Simulation summary

Calculations on the (100) monoclinic AlAu8 surface (space group C2/m) (13.2-Å-thick slab) with DFT (PBEsol) yield an electron work function of 4.99 eV.